Crystal & System & Functional & Remark & Weight of the assigned motion in the band [%] \\
\hline
clean (110) surface of molybdenum & band of the symmetric stretch of H bonded to Mo and Si (mixed with the antisymmetric stretch of H bonded to Mo and Si; one mode per cell) at the reacting site after the step SiH3* → SiH2* + H* (earlier: SiH4 dissociates at its bond to H), 1.1 nm² cell & r2SCAN+rVV10 & the product may have lower forms & 67 \\
α-cristobalite SiO2(101) with 4.9 single silanols per nm² & band of the bend of OH bonded to Si (mixed with the bend of CH bonded to two C and Ru; the 2nd highest in wavenumber of 3 such; one mode per cell) at the reacting site before the step O-Ru(C5H5)(CO)2* + H2O → O-Ru(OH)(CO)2* + CpH (earlier: RuCpEt(CO)2 binds at O-H and loses Et as C2H6), 1.6 nm² cell & r2SCAN+rVV10 & - & 60 \\
β-Si3N4(0001) with 6.0 NH2 and 6.0 NH per nm² & band of the antisymmetric Hf-N stretch of NH2 bonded to Hf (2 modes per cell) at the reacting site after the step N-HfCl(NH2)2* + NH3 → N-Hf(NH2)3* + HCl (earlier: HfCl4 binds at N-H and loses Cl as HCl, then NH3 replaces the grafted group's Cl with NH2, releasing HCl (twice)), 1.5 nm² cell & r2SCAN+rVV10 & the product may have lower forms; less sure, as it couples to atoms that were held & 63 \\
diamond C(111):H surface (one H per top-layer C) & band of the antisymmetric Hf-N stretch of N bonded to two C and Hf (mixed with the torsion of CH3 bonded to N; skeletal bend at N bonded to two C and Hf; 2 modes per cell) at the reacting site after the step C-H* + Hf(NMe2)4 → C-Hf(NMe2)3* + HNMe2, 0.9 nm² cell & r2SCAN+rVV10 & the product may have lower forms; less sure, as it couples to atoms that were held & 30 \\
hydroxylated alpha-Al$_{2}$O$_{3}$ (0001) carrying 15.3 × 10¹⁴ bridging OH/cm² & band of the Mo-Cl stretch of Cl bonded to Mo (3 modes per cell) at the reacting site after the step O-H* + MoCl5 → O-MoCl4* + HCl, 1.4 nm² cell & r2SCAN+rVV10 & the product may have lower forms; less sure, as it couples to atoms that were held & 52 \\
clean (111) surface of iridium & band of the skeletal bend at N bonded to two C, Hf and Ir (mixed with the skeletal bend at Hf bonded to three Ir and three N; the lower in wavenumber of 2 such; 2 modes per cell) at the reacting site after the step Hf(NMe2)4 → Hf(NMe2)3* + NMe2*, 1.0 nm² cell & r2SCAN+rVV10 & the product may have lower forms & 46 \\
OH-terminated amorphous HfO$_{2}$ (6.7 OH nm⁻²) & band of the Hf-Cl stretch of Cl bonded to Hf (mixed with the antisymmetric Hf-O stretch of OH bonded to two Hf; the higher in wavenumber of 2 such; one mode per cell) at the reacting site after the step O-HfCl3* + H2O → O-HfCl2(OH)* + HCl (earlier: HfCl4 binds at O-H and loses Cl as HCl), 1.2 nm² cell & r2SCAN+rVV10 & one small patch, and a learned potential made the glass; the product may have lower forms; less sure, as it couples to atoms that were held & 64 \\
clean (0001) surface of ruthenium & band of the antisymmetric stretch of H bonded to B and Ru (mixed with the symmetric stretch of H bonded to B and Ru; the lower in wavenumber of 2 such; one mode per cell) at the reacting site after the step BH3 → BH2* + H*, 1.0 nm² cell & r2SCAN+rVV10 & the product may have lower forms & 71 \\
amorphous InGaZnO4 with 6.9 OH per nm² & band of the torsion of OH bonded to Mo (mixed with the bend of OH bonded to Mo; one mode per cell) at the reacting site after the step O-MoO2Cl* + H2O → O-MoO2(OH)* + HCl (earlier: MoO2Cl2 binds at O-H and loses Cl as HCl), 1.2 nm² cell & r2SCAN+rVV10 & one small patch, and a learned potential made the glass; the product may have lower forms & 42 \\
clean (111) surface of rhodium & band of the bend of CH bonded to two C and Rh (mixed with the C-C stretch of CH bonded to two C and Rh; the highest in wavenumber of 6 such; 2 modes per cell) at the reacting site before the step C5H5* + H* → CpH (earlier: CpH dissociates at a bond to H), 1.0 nm² cell & r2SCAN+rVV10 & - & 63 \\
Si(100)-(2×1) with the dangling bond of each dimer atom saturated by H & band of the bend of CH bonded to two C (mixed with the C-C stretch of CH bonded to two C; the highest in wavenumber of 7 such; one mode per cell) at the reacting site after the step Si-H* + CoCp2 → Si-C5H5* + CoH(C5H5), 1.2 nm² cell & r2SCAN+rVV10 & the product may have lower forms & 68 \\
clean (111) surface of aluminum & band of the skeletal bend at C bonded to Mo and O (mixed with the skeletal bend at Mo bonded to three Al and five C; the 3rd highest in wavenumber of 4 such; 2 modes per cell) at the reacting site after the step Mo(CO)6 → Mo(CO)5* + CO*, 1.1 nm² cell & r2SCAN+rVV10 & the product may have lower forms & 66 \\